DFT results

Crystal & System & Functional & Remark & Initial-state Zn 1s binding-energy shift (relative to its element's mean in the defect-free film) [eV] & Initial-state Zn 1s binding-energy shift (relative to the same atom without the defect) [eV] \\
\hline
amorphous Ga-Zn oxide (Ga:Zn = 1:2) & Zn atom (bonded to 3 O; to 4 O without the defect; 2.35 Å from the defect) at an O vacancy holding one H (charge +1; as H on metal; the missing O was bonded to 1 Ga and 3 Zn; nearest metals Ga at 1.8 Å, Zn at 2.0 Å, Zn at 2.3 Å, Zn at 3.1 Å and Ga at 3.4 Å) & r2SCAN & not checked against measurements; a learned potential made the glass; includes a lasting rearrangement of the glass; without the cell's charged background, about 0.2 eV higher per unit of positive charge; with the core hole its sign may differ & 1.21 & 0.93 \\
amorphous phase of In-Ga-Zn-O with 1:3:6 cation stoichiometry & Zn atom (bonded to 4 O and 1 H; to 4 O without the defect; 1.76 Å from the defect) at interstitial H (charge -1; as H on metal; nearest metals Zn at 1.7 Å, Zn at 1.8 Å, Zn at 1.9 Å, Zn at 2.4 Å and Ga at 3.1 Å) & r2SCAN & not checked against measurements; a learned potential made the glass; usually not the lowest form at this charge; includes a lasting rearrangement of the glass; without the cell's charged background, about 0.2 eV higher per unit of positive charge; with the core hole its sign may differ & 0.19 & 0.13 \\
amorphous In-Zn oxide (In:Zn = 2:1) & Zn atom (bonded to 4 O; 3.75 Å from the defect) at an O vacancy (charge +2; the missing O was bonded to 1 In and 3 Zn; nearest metals Zn at 1.8 Å, Zn at 2.0 Å, In at 2.7 Å, Zn at 2.7 Å and In at 3.3 Å) & r2SCAN & not checked against measurements; a learned potential made the glass; without the cell's charged background, about 0.2 eV higher per unit of positive charge; with the core hole its sign may differ & 0.34 & 0.48 \\
amorphous phase of In-Ga-Zn-O with 1:1:2 cation stoichiometry & Zn atom (bonded to 4 O; 3.44 Å from the defect) at an O vacancy (charge 0; the missing O was bonded to 2 Ga and 1 Zn; nearest metals Zn at 1.5 Å, Ga at 1.8 Å, Ga at 2.1 Å, Zn at 3.1 Å and Zn at 3.3 Å) & r2SCAN & not checked against measurements; a learned potential made the glass; includes a lasting rearrangement of the glass; with the core hole its sign may differ & -0.27 & -0.07 \\
amorphous InZnO_x (In/Zn = 1/2) & Zn atom (with a share of the trapped electrons; neighbours O at 2.00, 2.08 and 2.24 Å; nearest metal Zn at 2.44 Å; 1.53 Å from the defect) at an O vacancy (charge 0; the missing O was bonded to 3 Zn; nearest metals Zn at 1.5 Å, Zn at 1.7 Å, Zn at 1.7 Å, Zn at 2.9 Å and Zn at 3.2 Å) & r2SCAN & not checked against measurements; a learned potential made the glass; with the core hole its sign may differ & 1.02 & 0.86 \\
amorphous InZnO_x (In/Zn = 1/1) & Zn atom (bonded to 5 O; 3.96 Å from the defect) at an O vacancy with one H 2.3 Å away (charge -1; as H on metal; the missing O was bonded to 1 In and 3 Zn; the metals nearest to the vacant site are In at 1.5 Å, Zn at 1.7 Å, Zn at 1.9 Å, Zn at 2.4 Å and Zn at 3.4 Å) & r2SCAN & not checked against measurements; a learned potential made the glass; it may ionize in a larger cell; metals trap two of the electrons, and in HSE06 such forms are almost never as stable as charge +1; without the cell's charged background, about 0.2 eV higher per unit of positive charge; with the core hole its sign may differ & 0.01 & 0.28 \\
amorphous InZnO_x (In/Zn = 1/3) & Zn atom (bonded to 3 O and 1 H; to 3 O without the defect; 1.72 Å from the defect) at interstitial H (charge -1; as H on metal; nearest metals Zn at 1.6 Å, Zn at 1.7 Å, In at 3.0 Å, Zn at 3.0 Å and In at 3.1 Å) & r2SCAN & not checked against measurements; a learned potential made the glass; the structure isn't a minimum in HSE06; usually not the lowest form at this charge; without the cell's charged background, about 0.2 eV higher per unit of positive charge; with the core hole its sign may differ & 0.52 & -0.39 \\
amorphous phase of In-Ga-Zn-O with 5:1:3 cation stoichiometry & Zn atom (neighbours O at 1.90, 1.94, 1.99 and 2.04 Å; nearest metal Zn at 3.08 Å; 2.09 Å from the defect) at an O vacancy (charge +2; the missing O was bonded to 3 In and 1 Zn; nearest metals Zn at 2.1 Å, In at 2.5 Å, In at 2.6 Å, In at 2.8 Å and Zn at 3.1 Å) & r2SCAN & not checked against measurements; a learned potential made the glass; includes a lasting rearrangement of the glass; without the cell's charged background, about 0.2 eV higher per unit of positive charge; with the core hole its sign may differ & -0.44 & -0.57 \\
amorphous phase of In-Ga-Zn-O with 3:1:1 cation stoichiometry & Zn atom (bonded to 4 O; 3.73 Å from the defect) at interstitial H (charge -1; as a hydroxyl; nearest metals Ga at 2.4 Å, Ga at 2.4 Å, In at 3.0 Å, In at 3.0 Å and Zn at 3.3 Å) & r2SCAN & not checked against measurements; a learned potential made the glass; metals trap two of the electrons, and in HSE06 such forms are almost never as stable as charge +1; includes a lasting rearrangement of the glass; without the cell's charged background, about 0.2 eV higher per unit of positive charge; with the core hole its sign may differ & -0.09 & 0.02 \\
amorphous phase of In-Ga-Zn-O with 3:1:2 cation stoichiometry & Zn atom (bonded to 4 O; 3.42 Å from the defect) at an O vacancy (charge +2; the missing O was bonded to 2 In, 1 Ga and 1 Zn; nearest metals In at 1.9 Å, Ga at 2.0 Å, In at 2.6 Å, In at 2.9 Å and Zn at 3.2 Å) & r2SCAN & not checked against measurements; a learned potential made the glass; includes a lasting rearrangement of the glass; without the cell's charged background, about 0.2 eV higher per unit of positive charge; with the core hole its sign may differ & 0.11 & -0.02 \\
amorphous phase of In-Ga-Zn-O with 2:1:3 cation stoichiometry & Zn atom (with a share of the trapped electrons; neighbours O at 2.01, 2.01 and 2.12 Å; nearest metal Zn at 2.42 Å; 4.44 Å from the defect) at interstitial H (charge -1; as a hydroxyl; nearest metals Zn at 2.5 Å, Ga at 2.7 Å, Zn at 2.7 Å, In at 2.9 Å and In at 2.9 Å) & r2SCAN & not checked against measurements; a learned potential made the glass; it may ionize in a larger cell; metals trap two of the electrons, and in HSE06 such forms are almost never as stable as charge +1; includes a lasting rearrangement of the glass; without the cell's charged background, about 0.2 eV higher per unit of positive charge; with the core hole its sign may differ & 1.04 & 1.12 \\
amorphous phase of In-Ga-Zn-O with 5:1:6 cation stoichiometry & Zn atom (bonded to 5 O; 3.60 Å from the defect) at an O vacancy holding two H (charge 0; as two H on metals; the missing O was bonded to 1 In and 2 Zn; nearest metals Zn at 1.9 Å, In at 2.1 Å, Zn at 2.1 Å, Zn at 2.8 Å and Zn at 3.0 Å) & r2SCAN & not checked against measurements; a learned potential made the glass; includes a lasting rearrangement of the glass; with the core hole its sign may differ & 0.01 & 0.02 \\
amorphous Ga-Zn oxide (Ga:Zn = 1:1) & Zn atom (bonded to 5 O; to 4 O without the defect; 3.54 Å from the defect) at interstitial H (charge -1; as H on metal; nearest metals Ga at 1.6 Å, Zn at 2.1 Å, Ga at 2.9 Å, Zn at 3.0 Å and Zn at 3.3 Å) & r2SCAN & not checked against measurements; a learned potential made the glass; usually not the lowest form at this charge; without the cell's charged background, about 0.2 eV higher per unit of positive charge; with the core hole its sign may differ & -0.75 & -0.52 \\
amorphous GaZnO_x (Ga/Zn = 2/1) & Zn atom (bonded to 6 O; 3.85 Å from the defect) at an O vacancy (charge +2; the missing O was bonded to 3 Ga and 1 Zn; nearest metals Ga at 2.4 Å, Ga at 2.4 Å, Ga at 2.5 Å, Zn at 2.7 Å and Zn at 3.0 Å) & r2SCAN & not checked against measurements; a learned potential made the glass; includes a lasting rearrangement of the glass; without the cell's charged background, about 0.2 eV higher per unit of positive charge; with the core hole its sign may differ & -0.21 & 0.14 \\
InGaZnO$_4$ in the amorphous state & Zn atom (with a share of the trapped electrons; neighbours O at 2.06, 2.16, 2.17 and 2.26 Å; nearest metal Ga at 2.60 Å; 1.94 Å from the defect) at an O vacancy holding one H (charge -1; as H on metal; the missing O was bonded to 2 Ga and 1 Zn; nearest metals Ga at 1.4 Å, Zn at 1.9 Å, Ga at 2.3 Å, Ga at 3.0 Å and Zn at 3.4 Å) & r2SCAN & not checked against measurements; a learned potential made the glass; it may ionize in a larger cell; metals trap two of the electrons, and in HSE06 such forms are almost never as stable as charge +1; without the cell's charged background, about 0.2 eV higher per unit of positive charge; with the core hole its sign may differ & 0.09 & 0.51 \\
amorphous In-Ga-Zn oxide (In:Ga:Zn = 1:1:4) & Zn atom (bonded to 4 O; 3.88 Å from the defect) at an O vacancy (charge +2; the missing O was bonded to 1 In and 2 Zn; nearest metals Zn at 1.9 Å, Zn at 2.2 Å, Zn at 2.6 Å, In at 3.0 Å and In at 3.4 Å) & r2SCAN & not checked against measurements; a learned potential made the glass; without the cell's charged background, about 0.2 eV higher per unit of positive charge; with the core hole its sign may differ & 0.19 & -0.09 \\
amorphous phase of In-Ga-Zn-O with 2:1:1 cation stoichiometry & Zn atom (bonded to 6 O; 3.93 Å from the defect) at an O vacancy holding one H (charge -1; as H on metal; the missing O was bonded to 3 In and 1 Zn; nearest metals In at 1.8 Å, In at 2.1 Å, Zn at 2.2 Å, In at 2.3 Å and Ga at 3.2 Å) & r2SCAN & not checked against measurements; a learned potential made the glass; it may ionize in a larger cell; metals trap two of the electrons, and in HSE06 such forms are almost never as stable as charge +1; without the cell's charged background, about 0.2 eV higher per unit of positive charge; with the core hole its sign may differ & -0.35 & 0.04 \\
amorphous GaZnO_x (Ga/Zn = 5/1) & Zn atom (bonded to 5 O; to 4 O without the defect; 3.56 Å from the defect) at an O vacancy holding one H (charge +1; as H on metal; the missing O was bonded to 3 Ga; nearest metals Ga at 1.6 Å, Ga at 1.9 Å, Ga at 2.3 Å, Ga at 3.2 Å and Ga at 3.6 Å) & r2SCAN & not checked against measurements; a learned potential made the glass; includes a lasting rearrangement of the glass; without the cell's charged background, about 0.2 eV higher per unit of positive charge; with the core hole its sign may differ & -0.22 & -0.04 \\
amorphous InZnO_x (In/Zn = 5/1) & Zn atom (bonded to 4 O; to 5 O without the defect; 3.07 Å from the defect) at interstitial H (charge -1; as H on metal; nearest metals In at 1.8 Å, In at 1.9 Å, In at 2.1 Å, Zn at 3.1 Å and In at 3.4 Å) & r2SCAN & not checked against measurements; a learned potential made the glass; the structure isn't a minimum in HSE06; usually not the lowest form at this charge; without the cell's charged background, about 0.2 eV higher per unit of positive charge; with the core hole its sign may differ & 0.42 & 0.18 \\
amorphous InZnO_x (In/Zn = 1/5) & Zn atom (bonded to 4 O; 3.08 Å from the defect) at an O vacancy with one H 4.0 Å away (charge -1; as H on metal; the missing O was bonded to 4 Zn; the metals nearest to the vacant site are In at 1.9 Å, Zn at 2.0 Å, Zn at 2.0 Å, Zn at 2.0 Å and In at 3.2 Å) & r2SCAN & not checked against measurements; a learned potential made the glass; it may ionize in a larger cell; metals trap two of the electrons, and in HSE06 such forms are almost never as stable as charge +1; without the cell's charged background, about 0.2 eV higher per unit of positive charge; with the core hole its sign may differ & 0.14 & 0.25 \\
amorphous phase of In-Ga-Zn-O with 1:4:1 cation stoichiometry & Zn atom (bonded to 4 O; to 5 O without the defect; 2.62 Å from the defect) at interstitial H (charge -1; as H on metal; nearest metals In at 1.9 Å, Ga at 1.9 Å, Zn at 2.6 Å, Ga at 2.8 Å and Zn at 3.1 Å) & r2SCAN & not checked against measurements; a learned potential made the glass; usually not the lowest form at this charge; includes a lasting rearrangement of the glass; without the cell's charged background, about 0.2 eV higher per unit of positive charge; with the core hole its sign may differ & 0.24 & -0.04 \\
amorphous Ga-Zn oxide (Ga:Zn = 1:5) & Zn atom (bonded to 4 O; 2.72 Å from the defect) at an O vacancy (charge 0; the missing O was bonded to 1 Ga and 3 Zn; nearest metals Ga at 1.5 Å, Zn at 1.6 Å, Zn at 2.7 Å, Zn at 2.8 Å and Zn at 3.1 Å) & r2SCAN & not checked against measurements; a learned potential made the glass; with the core hole its sign may differ & 0.29 & 0.14 \\
amorphous phase of In-Ga-Zn-O with 1:3:2 cation stoichiometry & Zn atom (neighbours O at 1.97, 1.98 and 1.99 Å; H at 1.68 Å; nearest metal Ga at 2.89 Å; 1.68 Å from the defect) at interstitial H (charge -1; as H on metal; nearest metals Zn at 1.7 Å, Zn at 1.7 Å, Ga at 2.6 Å, Ga at 3.0 Å and Zn at 3.6 Å) & r2SCAN & not checked against measurements; a learned potential made the glass; usually not the lowest form at this charge; without the cell's charged background, about 0.2 eV higher per unit of positive charge; with the core hole its sign may differ & 0.33 & 0.26 \\
amorphous phase of In-Ga-Zn-O with 2:3:1 cation stoichiometry & Zn atom (bonded to 5 O; 3.32 Å from the defect) at an O vacancy holding two H (charge 0; as two H on metals; the missing O was bonded to 1 In, 2 Ga and 1 Zn; nearest metals Ga at 2.0 Å, Ga at 2.2 Å, In at 2.3 Å, Zn at 2.8 Å and Ga at 3.4 Å) & r2SCAN & not checked against measurements; a learned potential made the glass; with the core hole its sign may differ & -0.43 & 0.10 \\